Relaxed structures from a DFT study of Ar at the Σ19 (116)[1-10] symmetric tilt grain boundary in bcc Mo

They can include metastable forms and reference structures, such as a clean host or a free molecule. Learned potentials proposed many of the starting structures, and made any amorphous part.

A periodic cell (ArMo108), relaxed in r2SCAN with the first 14 atoms held:
109
Lattice="4.4559 6.867 0 -4.4559 6.867 0 0 0 28.1963" pbc="T T T"
Mo 1.114 2.808 0.49
Mo -1.114 4.983 0.503
Mo 1.114 9.675 0.49
Mo -1.114 11.85 0.503
Mo -3.342 7.111 1.03
Mo 1.114 7.111 1.03
Mo -1.114 2.448 1.872
Mo -1.114 9.315 1.872
Mo -1.114 6.894 26.593
Mo 3.342 6.894 26.593
Mo 1.114 4.845 27.133
Mo 1.114 11.712 27.133
Mo -1.114 2.544 27.307
Mo -1.114 9.411 27.307
Mo 1.117 4.704 2.188
Mo 1.117 11.571 2.188
Mo -1.111 6.809 2.618
Mo 3.345 6.808 2.62
Mo 1.118 2.085 3.301
Mo 1.117 8.952 3.302
Mo -1.11 4.303 3.714
Mo -1.109 11.171 3.716
Mo -3.336 6.455 4.203
Mo 1.12 6.454 4.202
Mo -1.106 1.746 4.783
Mo -1.107 8.612 4.78
Mo 1.124 3.932 5.25
Mo 1.121 10.799 5.25
Mo -1.106 6.104 5.728
Mo 3.352 6.105 5.733
Mo -3.33 8.261 6.275
Mo 1.125 8.261 6.276
Mo -1.103 3.568 6.769
Mo -1.102 10.437 6.774
Mo -3.331 5.741 7.273
Mo 1.126 5.74 7.269
Mo -1.101 7.898 7.806
Mo 3.358 7.896 7.81
Mo 1.129 3.203 8.304
Mo 1.128 10.076 8.304
Mo -1.098 5.377 8.786
Mo 3.354 5.381 8.801
Mo -3.33 7.542 9.308
Mo 1.132 7.55 9.3
Mo -1.098 2.843 9.823
Mo -1.091 9.715 9.843
Mo 1.134 5.032 10.274
Mo 1.136 11.902 10.297
Mo -1.083 7.19 10.855
Mo 3.364 7.196 10.879
Mo 1.149 2.469 11.369
Mo 1.131 9.335 11.374
Mo -1.11 4.672 11.778
Mo -1.084 11.564 11.82
Mo 1.075 6.861 12.265
Mo -3.243 6.867 12.396
Mo -1.079 2.085 12.915
Mo -1.09 8.937 12.974
Mo 1.102 4.266 13.15
Mo 1.161 11.21 13.223
Mo 1.128 1.926 14.602
Mo -1.088 4.022 14.609
Ar 1.938 6.581 14.613
Mo 1.017 8.889 14.642
Mo -1.14 10.885 14.616
Mo -0.082 13.403 14.627
Mo -1.352 6.58 15.108
Mo 1.123 11.205 16.039
Mo 1.061 4.336 16.059
Mo -1.097 2.121 16.346
Mo -1.132 9.007 16.331
Mo -3.308 6.897 16.871
Mo 1.029 6.911 16.971
Mo -1.135 11.623 17.432
Mo -1.143 4.72 17.465
Mo 1.105 2.547 17.885
Mo 1.102 9.398 17.898
Mo -1.127 7.25 18.383
Mo 3.334 7.257 18.386
Mo 1.098 5.095 18.972
Mo 1.104 11.951 18.967
Mo -1.129 2.907 19.433
Mo -1.126 9.782 19.418
Mo -3.36 7.611 19.948
Mo 1.101 7.612 19.945
Mo 3.327 5.451 20.448
Mo -1.126 5.448 20.453
Mo 1.102 3.286 20.958
Mo 1.101 10.153 20.962
Mo -1.128 7.975 21.439
Mo 3.335 7.977 21.443
Mo -3.354 5.828 21.998
Mo 1.106 5.83 21.997
Mo -1.122 3.653 22.482
Mo -1.123 10.521 22.478
Mo -3.347 8.351 22.98
Mo 1.107 8.351 22.976
Mo -1.121 6.185 23.501
Mo 3.337 6.186 23.5
Mo 1.109 4.026 24.022
Mo 1.108 10.893 24.021
Mo -1.12 1.822 24.447
Mo -1.118 8.689 24.446
Mo -3.345 6.552 25.069
Mo 1.11 6.551 25.068
Mo -1.117 4.419 25.536
Mo -1.117 11.286 25.535
Mo 1.113 2.179 25.946
Mo 1.111 9.043 25.945

A periodic cell (ArMo107), relaxed in r2SCAN with the first 14 atoms held:
108
Lattice="4.4559 6.867 0 -4.4559 6.867 0 0 0 28.1963" pbc="T T T"
Mo 1.114 2.808 0.49
Mo -1.114 4.983 0.503
Mo 1.114 9.675 0.49
Mo -1.114 11.85 0.503
Mo -3.342 7.111 1.03
Mo 1.114 7.111 1.03
Mo -1.114 2.448 1.872
Mo -1.114 9.315 1.872
Mo -1.114 6.894 26.593
Mo 3.342 6.894 26.593
Mo 1.114 4.845 27.133
Mo 1.114 11.712 27.133
Mo -1.114 2.544 27.307
Mo -1.114 9.411 27.307
Mo 1.115 4.702 2.193
Mo 1.115 11.568 2.193
Mo -1.114 6.807 2.628
Mo 3.342 6.805 2.627
Mo 1.115 2.081 3.308
Mo 1.113 8.947 3.308
Mo -1.114 4.297 3.724
Mo -1.114 11.163 3.725
Mo -3.342 6.449 4.214
Mo 1.114 6.448 4.215
Mo -1.113 1.738 4.792
Mo -1.113 8.604 4.792
Mo 1.116 3.924 5.264
Mo 1.114 10.791 5.264
Mo -1.113 6.094 5.746
Mo 3.343 6.095 5.744
Mo -3.34 8.248 6.292
Mo 1.114 8.248 6.292
Mo -1.113 3.558 6.787
Mo -1.113 10.423 6.795
Mo -3.342 5.729 7.287
Mo 1.115 5.728 7.287
Mo -1.113 7.879 7.834
Mo 3.343 7.881 7.827
Mo 1.115 3.191 8.323
Mo 1.114 10.058 8.323
Mo -1.113 5.364 8.814
Mo 3.343 5.366 8.804
Mo -3.343 7.531 9.336
Mo 1.118 7.531 9.336
Mo -1.112 2.826 9.839
Mo -1.112 9.688 9.879
Mo 1.12 5.024 10.306
Mo 1.112 11.891 10.306
Mo -1.112 7.163 10.929
Mo 3.343 7.177 10.897
Mo 1.125 2.429 11.393
Mo 1.106 9.296 11.394
Mo -1.112 4.639 11.802
Mo -1.113 11.527 11.788
Mo -3.266 6.839 12.421
Mo 1.043 6.838 12.421
Mo -1.112 2.106 12.91
Mo -1.113 8.935 13.05
Mo 1.108 4.3 13.194
Mo 1.122 11.166 13.194
Mo 1.156 1.939 14.626
Mo -1.113 4.045 14.588
Ar 3.347 6.605 14.602
Mo 1.074 8.807 14.627
Mo -1.113 10.951 14.618
Mo -1.114 6.61 15.135
Mo 1.094 4.393 16.016
Mo 1.135 11.26 16.016
Mo -1.112 9.049 16.274
Mo -1.114 2.187 16.368
Mo -3.29 6.925 16.841
Mo 1.063 6.926 16.839
Mo -1.114 4.729 17.428
Mo -1.114 11.634 17.454
Mo 1.116 2.55 17.87
Mo 1.112 9.416 17.87
Mo -1.114 7.265 18.324
Mo 3.342 7.285 18.369
Mo 1.115 5.117 18.941
Mo 1.115 11.984 18.942
Mo -1.113 2.933 19.419
Mo -1.113 9.796 19.383
Mo -3.345 7.633 19.917
Mo 1.119 7.633 19.917
Mo -1.113 5.471 20.424
Mo 3.343 5.471 20.442
Mo 1.114 3.302 20.941
Mo 1.114 10.169 20.941
Mo -1.114 7.986 21.416
Mo 3.342 7.99 21.427
Mo -3.342 5.842 21.981
Mo 1.116 5.842 21.981
Mo -1.113 3.665 22.466
Mo -1.113 10.531 22.457
Mo -3.339 8.361 22.964
Mo 1.112 8.361 22.964
Mo -1.113 6.194 23.486
Mo 3.343 6.195 23.49
Mo 1.115 4.035 24.009
Mo 1.114 10.902 24.009
Mo -1.113 1.829 24.436
Mo -1.113 8.697 24.435
Mo -3.341 6.557 25.059
Mo 1.115 6.557 25.059
Mo -1.112 4.422 25.53
Mo -1.113 11.288 25.527
Mo 1.115 2.181 25.94
Mo 1.114 9.048 25.94

A periodic cell (ArMo107), relaxed in r2SCAN with the first 14 atoms held:
108
Lattice="4.4559 6.867 0 -4.4559 6.867 0 0 0 28.1963" pbc="T T T"
Mo 1.114 2.808 0.49
Mo -1.114 4.983 0.503
Mo 1.114 9.675 0.49
Mo -1.114 11.85 0.503
Mo -3.342 7.111 1.03
Mo 1.114 7.111 1.03
Mo -1.114 2.448 1.872
Mo -1.114 9.315 1.872
Mo -1.114 6.894 26.593
Mo 3.342 6.894 26.593
Mo 1.114 4.845 27.133
Mo 1.114 11.712 27.133
Mo -1.114 2.544 27.307
Mo -1.114 9.411 27.307
Mo 1.114 4.692 2.196
Mo 1.114 11.56 2.195
Mo -1.115 6.795 2.625
Mo 3.341 6.795 2.625
Mo 1.114 2.063 3.31
Mo 1.114 8.929 3.311
Mo -1.114 4.28 3.724
Mo -1.115 11.146 3.725
Mo -3.343 6.426 4.218
Mo 1.113 6.427 4.214
Mo -1.116 8.577 4.782
Mo 3.344 8.578 4.782
Mo 1.114 3.89 5.27
Mo 1.114 10.758 5.262
Mo -1.113 6.062 5.739
Mo 3.34 6.061 5.739
Mo -3.342 8.203 6.303
Mo 1.114 8.204 6.296
Mo -1.116 3.517 6.786
Mo -1.113 10.384 6.786
Mo -3.342 5.685 7.295
Mo 1.113 5.682 7.282
Mo -1.108 7.839 7.808
Mo 3.336 7.839 7.808
Mo 1.113 3.137 8.337
Mo 1.113 10.009 8.308
Mo -1.111 5.314 8.795
Mo 3.339 5.315 8.794
Mo -3.341 7.454 9.371
Mo 1.114 7.478 9.354
Mo -1.114 2.749 9.85
Mo -1.113 9.616 9.85
Mo 1.115 4.95 10.288
Mo 1.114 11.79 10.306
Mo -1.149 7.108 10.862
Mo 3.377 7.108 10.863
Mo 1.113 2.347 11.402
Mo 1.115 9.255 11.38
Mo -1.142 4.58 11.746
Mo -1.086 11.447 11.745
Mo -3.342 6.77 12.498
Mo -1.115 2.014 13.023
Mo -1.114 8.881 13.024
Mo 1.114 4.117 13.133
Ar 1.108 6.645 13.182
Mo 1.114 11.118 13.191
Mo 1.114 1.951 14.597
Mo -1.107 4.137 14.568
Mo -1.122 11.006 14.567
Mo 1.114 8.882 14.739
Mo -1.222 6.677 15.282
Mo 3.445 6.678 15.282
Mo 1.113 4.5 15.963
Mo 1.112 11.324 15.979
Mo -1.102 2.24 16.319
Mo -1.127 9.106 16.319
Mo -3.343 6.985 16.791
Mo 1.113 7.003 16.815
Mo -1.108 4.84 17.432
Mo -1.122 11.707 17.433
Mo 1.113 2.631 17.844
Mo 1.113 9.502 17.882
Mo -1.11 7.344 18.379
Mo 3.335 7.344 18.379
Mo -3.342 5.173 18.929
Mo 1.113 5.173 18.931
Mo -1.116 2.991 19.402
Mo -1.113 9.858 19.401
Mo -3.342 7.682 19.893
Mo 1.114 7.683 19.898
Mo -1.113 5.525 20.435
Mo 3.34 5.525 20.435
Mo 1.113 3.352 20.932
Mo 1.113 10.219 20.941
Mo -1.117 8.041 21.432
Mo 3.343 8.042 21.431
Mo -3.342 5.884 21.977
Mo 1.114 5.887 21.977
Mo -1.112 3.707 22.463
Mo -1.116 10.574 22.463
Mo -3.342 8.397 22.955
Mo 1.114 8.397 22.955
Mo -1.114 6.226 23.489
Mo 3.343 6.226 23.49
Mo 1.114 4.062 24.007
Mo 1.114 10.931 24.009
Mo -1.113 1.856 24.439
Mo -1.115 8.723 24.438
Mo -3.342 6.577 25.058
Mo 1.114 6.576 25.059
Mo -1.113 4.44 25.531
Mo -1.113 11.306 25.531
Mo 1.114 2.197 25.935
Mo 1.114 9.064 25.935

A periodic cell (ArMo108), relaxed in r2SCAN with the first 14 atoms held:
109
Lattice="4.4559 6.867 0 -4.4559 6.867 0 0 0 28.1963" pbc="T T T"
Mo 1.114 2.808 0.49
Mo -1.114 4.983 0.503
Mo 1.114 9.675 0.49
Mo -1.114 11.85 0.503
Mo -3.342 7.111 1.03
Mo 1.114 7.111 1.03
Mo -1.114 2.448 1.872
Mo -1.114 9.315 1.872
Mo -1.114 6.894 26.593
Mo 3.342 6.894 26.593
Mo 1.114 4.845 27.133
Mo 1.114 11.712 27.133
Mo -1.114 2.544 27.307
Mo -1.114 9.411 27.307
Mo 1.113 4.683 2.19
Mo 1.111 11.549 2.19
Mo -1.117 6.781 2.611
Mo 3.339 6.782 2.613
Mo 1.111 2.038 3.297
Mo 1.11 8.905 3.298
Mo -1.118 4.256 3.714
Mo -1.119 11.124 3.714
Mo -3.347 6.398 4.204
Mo 1.11 6.398 4.204
Mo -1.119 8.542 4.77
Mo 3.339 8.543 4.766
Mo 1.107 3.853 5.25
Mo 1.109 10.719 5.245
Mo -1.12 6.021 5.722
Mo 3.332 6.018 5.722
Mo -3.352 8.157 6.282
Mo 1.109 8.157 6.279
Mo -1.122 3.463 6.766
Mo -1.123 10.331 6.762
Mo -3.351 5.621 7.267
Mo 1.102 5.623 7.272
Mo -1.123 7.775 7.781
Mo 3.327 7.773 7.776
Mo 1.104 3.074 8.305
Mo 1.103 9.934 8.289
Mo -1.125 5.245 8.756
Mo 3.336 5.236 8.761
Mo -3.35 7.389 9.327
Mo 1.112 7.397 9.329
Mo -1.119 2.684 9.834
Mo -1.119 9.536 9.814
Mo 1.098 4.89 10.298
Mo 1.092 11.721 10.263
Mo -1.191 7.037 10.749
Mo 3.377 7.016 10.838
Mo 1.097 2.247 11.371
Mo 1.132 9.102 11.378
Mo -1.171 4.452 11.683
Mo -1.099 11.303 11.689
Mo -3.531 6.669 12.541
Mo -1.195 8.926 13.035
Mo -1.11 1.97 13.079
Mo 1.091 4.053 13.115
Ar -0.271 6.615 13.124
Mo 2.162 6.555 13.097
Mo 1.142 10.974 13.133
Mo -1.081 11.151 14.514
Mo -1.117 4.195 14.593
Mo 1.142 2.013 14.712
Mo 1.151 8.914 14.783
Mo 3.445 6.801 15.313
Mo -1.165 6.772 15.454
Mo 1.144 4.607 15.921
Mo 1.113 11.44 15.967
Mo -1.078 2.373 16.35
Mo -1.1 9.235 16.336
Mo 1.133 7.099 16.835
Mo -3.312 7.088 16.866
Mo -1.098 11.79 17.437
Mo -1.095 4.921 17.457
Mo 1.135 2.728 17.88
Mo 1.126 9.591 17.901
Mo -1.098 7.427 18.419
Mo 3.35 7.419 18.409
Mo -3.328 5.246 18.946
Mo 1.125 5.249 18.928
Mo -1.101 3.062 19.419
Mo -1.101 9.935 19.418
Mo -3.33 7.753 19.922
Mo 1.13 7.752 19.917
Mo 3.352 5.587 20.448
Mo -1.102 5.586 20.452
Mo 1.124 3.411 20.953
Mo 1.123 10.275 20.958
Mo -1.105 8.096 21.449
Mo 3.352 8.096 21.449
Mo -3.335 5.932 21.993
Mo 1.123 5.934 21.988
Mo -1.104 3.751 22.477
Mo -1.107 10.618 22.475
Mo -3.335 8.438 22.968
Mo 1.122 8.438 22.966
Mo -1.107 6.26 23.503
Mo 3.349 6.261 23.502
Mo 1.119 4.093 24.016
Mo 1.119 10.961 24.018
Mo -1.109 1.883 24.446
Mo -1.111 8.75 24.445
Mo -3.34 6.596 25.07
Mo 1.117 6.594 25.068
Mo -1.111 4.453 25.538
Mo -1.111 11.321 25.537
Mo 1.117 2.211 25.94
Mo 1.116 9.077 25.94

A periodic cell (ArMo107), relaxed in r2SCAN with the first 14 atoms held:
108
Lattice="4.4559 6.867 0 -4.4559 6.867 0 0 0 28.1963" pbc="T T T"
Mo 1.114 2.808 0.49
Mo -1.114 4.983 0.503
Mo 1.114 9.675 0.49
Mo -1.114 11.85 0.503
Mo -3.342 7.111 1.03
Mo 1.114 7.111 1.03
Mo -1.114 2.448 1.872
Mo -1.114 9.315 1.872
Mo -1.114 6.894 26.593
Mo 3.342 6.894 26.593
Mo 1.114 4.845 27.133
Mo 1.114 11.712 27.133
Mo -1.114 2.544 27.307
Mo -1.114 9.411 27.307
Mo 1.114 4.71 2.191
Mo 1.114 11.577 2.192
Mo -1.114 6.817 2.628
Mo 3.342 6.817 2.628
Mo 1.114 2.097 3.311
Mo 1.113 8.966 3.311
Mo -1.115 4.316 3.724
Mo -1.115 11.183 3.724
Mo -3.343 6.47 4.215
Mo 1.113 6.472 4.214
Mo -1.114 1.765 4.793
Mo -1.115 8.632 4.793
Mo 1.113 3.954 5.263
Mo 1.114 10.819 5.265
Mo -1.113 6.127 5.744
Mo 3.341 6.127 5.744
Mo -3.342 8.285 6.298
Mo 1.113 8.284 6.293
Mo -1.119 3.598 6.79
Mo -1.11 10.465 6.79
Mo -3.343 5.774 7.292
Mo 1.113 5.766 7.29
Mo -1.109 7.931 7.828
Mo 3.335 7.931 7.829
Mo 1.113 3.241 8.318
Mo 1.114 10.113 8.329
Mo -1.114 5.416 8.818
Mo 3.341 5.416 8.818
Mo -3.342 7.58 9.349
Mo 1.114 7.59 9.34
Mo -1.114 2.885 9.853
Mo -1.114 9.752 9.854
Mo 1.113 5.066 10.308
Mo 1.114 11.943 10.317
Mo -1.116 7.24 10.902
Mo 3.343 7.239 10.903
Mo 1.114 2.511 11.368
Mo 1.114 9.407 11.415
Mo -1.127 4.741 11.819
Mo -1.102 11.606 11.819
Mo -3.342 6.921 12.404
Mo 1.115 6.892 12.414
Mo -1.128 2.127 12.954
Mo -1.101 8.991 12.955
Mo 1.114 4.331 13.213
Mo 1.113 11.333 13.252
Mo 2.702 6.571 14.45
Mo 1.111 1.959 14.487
Mo -0.464 6.57 14.454
Mo -1.142 4.054 14.642
Mo 1.113 8.816 14.646
Mo -1.089 10.923 14.643
Mo 1.113 4.376 15.994
Ar -3.333 6.722 15.992
Mo 1.113 11.073 16.087
Mo -1.108 2.101 16.314
Mo -1.121 8.97 16.314
Mo 1.113 6.868 16.769
Mo -1.082 4.701 17.466
Mo -1.147 11.569 17.466
Mo 1.112 2.505 17.869
Mo 1.113 9.356 17.87
Mo -1.086 7.23 18.396
Mo 3.311 7.231 18.395
Mo 1.114 5.041 18.933
Mo 1.113 11.936 18.942
Mo -1.111 2.874 19.411
Mo -1.118 9.741 19.411
Mo -3.342 7.587 19.892
Mo 1.113 7.577 19.895
Mo -1.116 5.43 20.438
Mo 3.343 5.43 20.438
Mo 1.114 3.265 20.947
Mo 1.113 10.134 20.926
Mo -1.118 7.959 21.439
Mo 3.345 7.96 21.439
Mo -3.342 5.807 21.985
Mo 1.113 5.807 21.971
Mo -1.113 3.636 22.465
Mo -1.115 10.503 22.464
Mo -3.342 8.327 22.953
Mo 1.114 8.327 22.952
Mo -1.115 6.171 23.491
Mo 3.343 6.17 23.491
Mo 1.114 4.011 24.008
Mo 1.114 10.876 24.003
Mo -1.115 1.811 24.444
Mo -1.114 8.678 24.443
Mo -3.342 6.543 25.057
Mo 1.114 6.543 25.054
Mo -1.115 4.411 25.527
Mo -1.113 11.278 25.527
Mo 1.114 2.172 25.933
Mo 1.114 9.037 25.937

A periodic cell (ArMo107), relaxed in r2SCAN with the first 14 atoms held:
108
Lattice="4.4559 6.867 0 -4.4559 6.867 0 0 0 28.1963" pbc="T T T"
Mo 1.114 2.808 0.49
Mo -1.114 4.983 0.503
Mo 1.114 9.675 0.49
Mo -1.114 11.85 0.503
Mo -3.342 7.111 1.03
Mo 1.114 7.111 1.03
Mo -1.114 2.448 1.872
Mo -1.114 9.315 1.872
Mo -1.114 6.894 26.593
Mo 3.342 6.894 26.593
Mo 1.114 4.845 27.133
Mo 1.114 11.712 27.133
Mo -1.114 2.544 27.307
Mo -1.114 9.411 27.307
Mo 1.114 4.67 2.201
Mo 1.115 11.538 2.2
Mo -1.113 6.77 2.622
Mo 3.342 6.768 2.625
Mo 1.112 2.018 3.297
Mo 1.117 8.886 3.297
Mo -1.114 4.23 3.731
Mo -1.114 11.099 3.725
Mo -3.34 6.373 4.212
Mo 1.112 6.372 4.212
Mo -1.113 8.505 4.778
Mo 3.343 8.503 4.782
Mo 1.116 3.816 5.263
Mo 1.113 10.683 5.263
Mo -1.114 5.981 5.729
Mo 3.342 5.981 5.741
Mo -3.335 8.117 6.281
Mo 1.109 8.117 6.28
Mo -1.114 3.419 6.795
Mo -1.114 10.291 6.771
Mo -3.338 5.576 7.278
Mo 1.111 5.575 7.278
Mo -1.114 7.726 7.817
Mo 3.343 7.703 7.821
Mo 1.117 2.999 8.318
Mo 1.113 9.866 8.317
Mo -1.113 5.182 8.768
Mo 3.342 5.163 8.779
Mo -3.367 7.329 9.311
Mo 1.139 7.329 9.31
Mo -1.114 2.557 9.827
Mo -1.113 9.481 9.843
Mo 1.144 4.796 10.247
Mo 1.084 11.665 10.248
Mo 3.341 6.943 10.928
Mo 1.131 2.126 11.436
Mo 1.097 8.994 11.435
Mo -1.114 4.212 11.618
Ar -1.108 6.749 11.657
Mo -1.114 11.313 11.692
Mo -1.115 1.922 13.005
Mo 1.106 4.087 13.048
Mo 1.121 10.951 13.048
Mo -1.116 8.854 13.183
Mo -3.481 6.602 13.722
Mo 1.252 6.6 13.724
Mo -1.115 4.411 14.437
Mo -1.115 11.218 14.462
Mo 1.097 2.134 14.776
Mo 1.128 9.001 14.777
Mo -1.116 6.889 15.266
Mo 3.341 6.873 15.254
Mo 1.104 4.709 15.911
Mo 1.121 11.576 15.911
Mo -1.116 2.494 16.303
Mo -1.115 9.361 16.34
Mo -3.337 7.202 16.839
Mo 1.106 7.202 16.839
Mo -1.115 5.016 17.396
Mo -1.115 11.882 17.398
Mo 1.114 2.827 17.87
Mo 1.112 9.693 17.871
Mo -1.115 7.509 18.355
Mo 3.341 7.511 18.353
Mo -3.341 5.341 18.911
Mo 1.111 5.341 18.911
Mo -1.115 3.154 19.389
Mo -1.115 10.019 19.398
Mo -3.345 7.839 19.911
Mo 1.115 7.839 19.911
Mo -1.115 5.664 20.423
Mo 3.341 5.66 20.423
Mo 1.111 3.483 20.938
Mo 1.116 10.35 20.938
Mo -1.115 8.16 21.418
Mo 3.341 8.16 21.42
Mo -3.343 5.994 21.975
Mo 1.114 5.994 21.975
Mo -1.114 3.807 22.456
Mo -1.114 10.675 22.459
Mo -3.343 8.49 22.958
Mo 1.115 8.49 22.957
Mo -1.114 6.306 23.488
Mo 3.342 6.305 23.488
Mo 1.114 4.135 24.008
Mo 1.114 11.002 24.008
Mo -1.114 1.919 24.431
Mo -1.115 8.786 24.432
Mo -3.343 6.621 25.064
Mo 1.114 6.621 25.065
Mo -1.114 4.475 25.53
Mo -1.114 11.342 25.532
Mo 1.113 2.23 25.935
Mo 1.114 9.098 25.934

A periodic cell (ArMo107), relaxed in r2SCAN with the first 14 atoms held:
108
Lattice="4.4559 6.867 0 -4.4559 6.867 0 0 0 28.1963" pbc="T T T"
Mo 1.114 2.808 0.49
Mo -1.114 4.983 0.503
Mo 1.114 9.675 0.49
Mo -1.114 11.85 0.503
Mo -3.342 7.111 1.03
Mo 1.114 7.111 1.03
Mo -1.114 2.448 1.872
Mo -1.114 9.315 1.872
Mo -1.114 6.894 26.593
Mo 3.342 6.894 26.593
Mo 1.114 4.845 27.133
Mo 1.114 11.712 27.133
Mo -1.114 2.544 27.307
Mo -1.114 9.411 27.307
Mo 1.115 4.686 2.198
Mo 1.114 11.553 2.199
Mo -1.113 6.786 2.631
Mo 3.342 6.787 2.632
Mo 1.115 2.046 3.307
Mo 1.114 8.914 3.307
Mo -1.113 4.26 3.73
Mo -1.113 11.128 3.732
Mo -3.34 6.406 4.22
Mo 1.115 6.406 4.22
Mo -1.112 8.551 4.793
Mo 3.344 8.551 4.795
Mo 1.116 3.866 5.268
Mo 1.116 10.733 5.268
Mo -1.111 6.031 5.752
Mo 3.344 6.033 5.754
Mo -3.339 8.176 6.295
Mo 1.117 8.175 6.295
Mo -1.111 3.477 6.797
Mo -1.111 10.342 6.798
Mo -3.34 5.642 7.292
Mo 1.119 5.641 7.292
Mo -1.11 7.777 7.842
Mo 3.345 7.785 7.844
Mo 1.117 3.087 8.328
Mo 1.118 9.954 8.328
Mo -1.11 5.26 8.813
Mo 3.345 5.255 8.812
Mo -3.343 7.411 9.349
Mo 1.125 7.411 9.349
Mo -1.109 2.698 9.866
Mo -1.11 9.561 9.859
Mo 1.115 4.907 10.303
Mo 1.123 11.774 10.302
Mo -1.109 7.024 10.959
Mo 3.348 7.037 10.956
Mo 1.109 2.277 11.414
Mo 1.129 9.143 11.412
Mo -1.109 11.334 11.705
Mo -1.108 4.489 11.773
Mo -3.288 6.7 12.448
Mo 1.071 6.698 12.45
Mo -1.11 1.938 13.079
Mo -1.109 8.768 13.069
Mo 1.117 4.091 13.177
Mo 1.124 10.957 13.171
Ar -1.099 11.761 14.144
Mo -1.112 4.22 14.54
Mo 1.137 1.953 14.643
Mo 1.089 8.822 14.643
Mo -1.115 6.777 15.183
Mo 3.332 6.963 15.428
Mo 1.063 4.56 15.96
Mo 1.161 11.423 15.959
Mo -1.115 9.234 16.231
Mo -1.115 2.368 16.348
Mo -3.335 7.085 16.796
Mo 1.101 7.087 16.798
Mo -1.117 4.935 17.396
Mo -1.117 11.764 17.38
Mo 1.119 2.723 17.84
Mo 1.104 9.59 17.84
Mo -1.117 7.432 18.317
Mo 3.34 7.428 18.399
Mo -3.348 5.259 18.915
Mo 1.116 5.259 18.915
Mo -1.115 3.069 19.392
Mo -1.116 9.942 19.384
Mo -3.339 7.759 19.876
Mo 1.108 7.759 19.877
Mo -1.116 5.587 20.417
Mo 3.34 5.589 20.402
Mo 1.117 3.413 20.92
Mo 1.108 10.28 20.92
Mo -1.115 8.096 21.406
Mo 3.34 8.101 21.427
Mo -3.344 5.937 21.968
Mo 1.114 5.936 21.968
Mo -1.115 3.756 22.451
Mo -1.115 10.62 22.451
Mo -3.341 8.441 22.942
Mo 1.113 8.441 22.943
Mo -1.114 6.266 23.48
Mo 3.342 6.262 23.476
Mo 1.112 4.096 23.998
Mo 1.115 10.964 23.999
Mo -1.114 1.886 24.433
Mo -1.115 8.755 24.425
Mo -3.34 6.597 25.056
Mo 1.112 6.597 25.056
Mo -1.114 4.456 25.527
Mo -1.114 11.323 25.527
Mo 1.114 2.213 25.928
Mo 1.113 9.079 25.929

A slab (ArMo107), relaxed in r2SCAN with the first 14 atoms held:
108
Lattice="4.4559 6.867 0 -4.4559 6.867 0 0 0 39.98" pbc="T T F"
Mo -1.113 6.954 18.646
Mo 3.343 6.954 18.646
Mo 1.115 4.88 19.193
Mo 1.115 11.747 19.193
Mo -1.113 2.616 19.312
Mo -1.113 9.483 19.312
Mo 1.115 2.745 20.704
Mo -1.113 4.949 20.741
Mo 1.115 9.612 20.704
Mo -1.113 11.816 20.741
Mo -3.341 7.062 21.288
Mo 1.115 7.062 21.288
Mo -1.113 2.389 22.086
Mo -1.113 9.256 22.086
Mo -1.113 4.169 6.501
Mo -1.113 11.036 6.501
Mo 1.115 1.925 6.999
Mo 1.115 8.792 6.999
Mo -1.113 6.515 7.424
Mo 3.343 6.515 7.424
Mo 1.115 4.425 7.796
Mo 1.115 11.292 7.796
Mo -1.113 2.307 8.276
Mo -1.113 9.173 8.276
Mo -3.341 6.994 8.816
Mo 1.115 6.994 8.816
Mo -1.113 4.835 9.397
Mo -1.113 11.702 9.397
Mo 1.115 2.667 9.897
Mo 1.115 9.534 9.897
Mo -1.113 7.355 10.406
Mo 3.343 7.355 10.406
Mo -3.341 5.183 10.884
Mo 1.115 5.183 10.885
Mo -1.113 3.004 11.396
Mo -1.113 9.871 11.396
Mo -3.341 7.704 11.908
Mo 1.115 7.704 11.908
Mo -1.113 5.543 12.44
Mo 3.343 5.543 12.44
Mo 1.115 3.382 12.954
Mo 1.115 10.249 12.954
Mo -1.113 8.07 13.437
Mo 3.343 8.07 13.437
Mo -3.341 5.913 13.975
Mo 1.115 5.913 13.975
Mo -1.113 3.74 14.47
Mo -1.113 10.607 14.47
Mo -3.341 8.427 14.959
Mo 1.115 8.427 14.959
Mo -1.113 6.262 15.511
Mo 3.343 6.262 15.511
Mo 1.115 4.109 16.024
Mo 1.115 10.976 16.023
Mo -1.113 1.897 16.449
Mo -1.113 8.764 16.449
Mo -3.341 6.625 17.087
Mo 1.115 6.625 17.088
Mo -1.113 4.499 17.547
Mo -1.113 11.366 17.547
Mo 1.115 2.257 17.934
Mo 1.115 9.124 17.934
Mo 1.115 4.635 22.436
Mo 1.115 11.503 22.435
Mo -1.112 6.749 22.871
Mo 3.343 6.749 22.871
Mo 1.115 2.023 23.547
Mo 1.115 8.889 23.54
Mo -1.113 4.238 23.959
Mo -1.112 11.105 23.959
Mo -3.341 6.388 24.465
Mo 1.115 6.386 24.466
Mo -1.114 8.548 25.032
Mo 3.345 8.547 25.032
Mo 1.115 3.864 25.515
Mo 1.115 10.732 25.517
Mo -1.113 6.039 25.998
Mo 3.343 6.039 25.998
Mo 1.115 8.197 26.527
Mo -3.341 8.193 26.55
Mo -1.113 3.506 27.026
Mo -1.113 10.373 27.026
Mo -3.341 5.667 27.548
Mo 1.115 5.671 27.558
Mo -1.116 7.828 28.074
Mo 3.347 7.828 28.074
Mo 1.115 3.135 28.592
Mo 1.115 9.993 28.586
Mo -1.104 5.315 29.075
Mo 3.335 5.315 29.075
Mo 1.115 7.489 29.547
Mo -3.341 7.481 29.595
Mo -1.111 2.789 30.075
Mo -1.114 9.656 30.075
Mo 1.115 11.829 30.6
Mo 1.115 4.969 30.66
Mo -1.098 7.127 31.184
Mo 3.329 7.127 31.184
Mo 1.115 2.423 31.691
Mo 1.115 9.255 31.696
Mo -1.151 4.506 32.124
Mo -1.074 11.373 32.124
Mo -3.34 6.636 32.548
Mo 1.115 6.707 32.479
Mo -1.039 2.155 32.993
Mo -1.186 9.022 32.993
Mo 1.115 11.123 33.463
Ar 1.118 6.241 35.514
